Au2GeO3 (Cc) by MACE-MPA-0 (machine-learned potential) (remark: doubtful: it relaxed to a cell whose proportions differ from the given one's by over 8%) -> mean atomic volume 16.4 Å³/atom
Fe-Pd compound FePd3 (C2/m), Ag_{Pd} center (site 3 of 3), site fraction 1/24 by TM -> electronic density of states near the Fermi level (within about 0.4 eV) 0.801 states/eV per atom, electron spin polarization in an energy window around E_F -42.48 %, cell spin magnetic moment 33.5 μ_B, maximum local spin moment 3.323 μ_B
Pd-Au-Al compound Pd2Au6Al (C2/m), (100) face, 21.1 Å slab by HISS -> electron work function 4.89 eV
AsOF (Pna21), neutral F vacancy, 24-atom cell by B3PW91 -> calculated energy of the lowest unoccupied state relative to the highest occupied state 2.737 eV, cell spin magnetic moment 1 μ_B, maximum local spin moment 0.408 μ_B